First-principles data

Q: What does HISS give for a thin film exposing the (11-20) face of RhCo3Pt (roughly 8 Å in thickness, outermost Rh sites occupied by Ir)?
A: The N(E) within ~0.2 eV of E_F is 0.199 states/eV per atom, the electron spin polarization in an energy window around E_F is 24.50 % and the maximum local spin moment is 2.344 Bohr magnetons.

Task: estimate the GGA-PBEsol result for a neutral vacancy on the fluorine sublattice (VF) (site 1 of 4) in Cs2PaF7 (C2/c) (40-atom supercell).
Answer: cell spin magnetic moment 1 Bohr magnetons and maximum local spin moment 0.334 Bohr magnetons

Q: What does rev-vdW-DF2 give for the (110) surface of PdCuZnAl (F-43m) (10.6 Å film) (remark: doubtful: the k-mesh, or the interpolation on it, may be too coarse)?
A: The N(E) within ~0.2 eV of E_F is 0.322 states/eV per atom.

Q: What does r2SCAN meta-GGA give for CoAsO4 (Imma)?
A: The V/N is 10.4 Å³/atom.

Q: What does DFT-LDA give for BaTa2Se3S3 (Cm) (remark: doubtful: it includes the strain energy of another functional's geometry)?
A: The formation energy from the elements is -1.05 eV per atom.

Task: estimate the optB88-vdW result for a neutral vacancy on the silicon sublattice (VSi) (next to 3 C) in Si4C3Ge (Pmn2_1) (pure-element reservoirs, 32-atom supercell) (remark: doubtful: it includes the strain energy of another functional's geometry).
Answer: E_form 0.41 eV

Task: estimate the BEEF-vdW result for the (110) surface of Ti4TaRu3Al2 (P4mm) (6.4 Å film).
Answer: N(E) within ~0.2 eV of E_F 0.716 states/eV per atom

Q: What does mBEEF give for a thin film exposing the (010) face of Sr5Si4 (roughly 7 angstroms thick)?
A: The WF is 3.36 eV.